DFT results

[GFN1-xTB (tight binding)] rhombohedral B6N5Sb [R32] (remark: doubtful: it relaxed to a cell whose proportions differ from the given one's by over 8%): bulk elastic modulus = 136 GPa
[MACE-MPA-0 (machine-learned potential)] trigonal CdHgSSe [P3m1]: bulk elastic modulus = 43 GPa
[DFT (PBEsol)] monoclinic Sc3YAl2N6 [C2/m]: bulk elastic modulus = 203 GPa
[PET-MAD-S 1.6 (machine-learned potential)] orthorhombic Al5P2As3 [Imm2]: bulk elastic modulus = 72 GPa